the reaction MoO2Cl2(g) + 3 CH3OH(g) → Mo(s) + 3 HCHO(g) + 2 HCl(g) + 2 H2O(g) | ωB97M(2) with measured sublimation enthalpies (remark: the same calculation in ωB97M-V missed its lab check) | reaction enthalpy ΔH at T = 298 K 2.75 eV
reaction Ru(acac)2(CO)2(g) + 3 HCHO(g) → Ru(s) + 3 C2H2(g) + 9 CO(g) + 7 H2(g), acac: acetylacetonate | CCSD(T) with measured sublimation enthalpies | reaction enthalpy ΔH at T = 298 K 11.40 eV
reaction Co(CO)3(NO)(g) + Al(CH3)3(g) → CoAl(s) + HCN(g) + 4 CO(g) + 2 H2(g) + CH4(g) | ωB97M(2) with measured sublimation enthalpies and rev-vdW-DF2's formation energy of the solid (remark: the same calculation in ωB97M-V missed its lab check) | reaction enthalpy ΔH at T = 298 K 2.30 eV
the reaction Rh(CH2CHCH2)(CO)2(g) + 3/2 HCOOH(g) → Rh(s) + 3/2 CO2(g) + 3/2 C2H2(g) + 2 CO(g) + 5/2 H2(g) | ωB97M(2) with measured sublimation enthalpies (remark: the same calculation in ωB97M-V missed its lab check) | reaction enthalpy ΔH at T = 298 K 3.42 eV
the reaction Ir(CH2CHCH2)3(g) + 3/2 H2(g) → Ir(s) + 9/2 C2H4(g) | ωB97M-V with measured sublimation enthalpies (remark: this method missed its lab check) | reaction enthalpy ΔH at T = 298 K -0.17 eV
the reaction 3 IrCl(CO)3(g) + 13/4 Si2H6(g) → Ir3Si5(s) + 3/2 SiCl2(g) + 9 CO(g) + 39/4 H2(g) | CCSD(T) with measured sublimation enthalpies and rev-vdW-DF2's formation energy of the solid | reaction enthalpy ΔH at T = 298 K -2.94 eV
the reaction TiI4(g) + 10/3 SiH3CH3(g) → TiSi2(s) + 4/3 SiI3CH3(g) + 4 H2(g) + 2 CH4(g) | ωB97M-V with measured sublimation enthalpies and rev-vdW-DF2's formation energy of the solid (remark: this method missed its lab check) | reaction enthalpy ΔH at T = 298 K -2.10 eV
the reaction 21/10 [AlCl3]2(g) + TiI4(g) + 7/2 H2(g) → TiAl(s) + 14/5 AlCl2I(g) + 2/5 AlI3(g) + 7 HCl(g) | ωB97M(2) with measured sublimation enthalpies and rev-vdW-DF2's formation energy of the solid (remark: the same calculation in ωB97M-V missed its lab check) | reaction enthalpy ΔH at T = 298 K 9.55 eV
conversion of WO₂Cl₂(g) + 5 SiH₄(g) into WSi₂(s) + SiCl₂(g) + 2 SiO(g) + 10 H₂(g) | ωB97M-V with measured sublimation enthalpies and rev-vdW-DF2's formation energy of the solid (remark: this method missed its lab check) | reaction enthalpy ΔH at T = 298 K 0.90 eV
the reaction Ni(iPr-dad)2(g) + 2 SiH3CH3(g) → NiSi2(s) + iPr-dad(g) + 5/3 CH3CHCH2(g) + CH2CCH2(g) + 2 HCN(g) + 6 H2(g), iPr-dad: 1,4-diisopropyl-1,4-diazabutadiene | ωB97M-V with measured sublimation enthalpies and rev-vdW-DF2's formation energy of the solid (remark: this method missed its lab check) | reaction enthalpy ΔH at T = 298 K 5.00 eV
the reaction Ti(CH3)2Cp2(g) + 3 Al(C2H5)3(g) → Al3Ti(s) + 12/5 CpH(g) + 9 C2H4(g) + 53/10 H2(g) | ωB97M-V with measured sublimation enthalpies and rev-vdW-DF2's formation energy of the solid (remark: this method missed its lab check) | reaction enthalpy ΔH at T = 298 K 8.37 eV
reaction Ni(tmeda)Cl2(g) + H2(g) → Ni(s) + tmeda(g) + 2 HCl(g), tmeda: tetramethylethylenediamine | ωB97M-V with measured sublimation enthalpies (remark: this method missed its lab check) | reaction enthalpy ΔH at T = 298 K 1.15 eV
conversion of MoCl₄(g) + 3 SiH₃N(CH₃)₂(g) into MoSi₂(s) + SiCl₄(g) + 3 CH₃NCH₂(g) + 6 H₂(g) | ωB97M-V with measured sublimation enthalpies and rev-vdW-DF2's formation energy of the solid (remark: this method missed its lab check) | reaction enthalpy ΔH at T = 298 K -1.24 eV
reaction Ru(C6H6)(chd)(g) + SiCl4(g) + H2(g) → RuSi(s) + 2 C6H6(g) + 4 HCl(g), chd: 1,3-cyclohexadiene | CCSD(T) with measured sublimation enthalpies and rev-vdW-DF2's formation energy of the solid | reaction enthalpy ΔH at T = 298 K 0.83 eV
reaction 3/2 [RhCl(CO)2]2(g) + 11/2 SiH4(g) → Rh3Si4(s) + 3/2 SiCl2(g) + 6 CO(g) + 11 H2(g) | ωB97M-V with measured sublimation enthalpies and rev-vdW-DF2's formation energy of the solid (remark: this method missed its lab check) | reaction enthalpy ΔH at T = 298 K -4.11 eV
reaction 2 Ni(Me-amd)2(g) + SiH4(g) → Ni2Si(s) + 2 HMe-amd(g) + 2 CH3NCCH2(g) + 2 CH2NH(g) + 2 H2(g), HMe-amd: N,N'-dimethylacetamidine, Me-amd: N,N'-dimethylacetamidinate | ωB97M-V with measured sublimation enthalpies and rev-vdW-DF2's formation energy of the solid (remark: this method missed its lab check) | reaction enthalpy ΔH at T = 298 K 0.62 eV
reaction CoCp2(g) + 5 H2(g) → Co(s) + 2 CH3CHCH2(g) + 2 C2H4(g) | ωB97M-V with measured sublimation enthalpies (remark: this method missed its lab check) | reaction enthalpy ΔH at T = 298 K -2.20 eV
reaction Ta((CH3)3CN)(N(CH3)2)3(g) + 6 Al(CH3CH(CH2)CH3)3(g) → Al3Ta(s) + 3 Al(CH3CH(CH2)CH3)2(N(CH3)2)(g) + (CH3)3CNH2(g) + 5 CH3CH(CH3)CH3(g) + 7 CH3C(CH2)CH3(g) | CCSD(T) with measured sublimation enthalpies and rev-vdW-DF2's formation energy of the solid | reaction enthalpy ΔH at T = 298 K -0.40 eV
reaction TaCl5(g) + 3/2 Si3H8(g) → TaSi2(s) + 5/2 SiCl2(g) + 6 H2(g) | ωB97M-V with measured sublimation enthalpies and rev-vdW-DF2's formation energy of the solid (remark: this method missed its lab check) | reaction enthalpy ΔH at T = 298 K 0.66 eV
the reaction 3 MoI4(g) + 1/2 Si2Cl6(g) + 3/2 H2(g) → Mo3Si(s) + 6 I2(g) + 3 HCl(g) | CCSD(T) with measured sublimation enthalpies and rev-vdW-DF2's formation energy of the solid | reaction enthalpy ΔH at T = 298 K 2.17 eV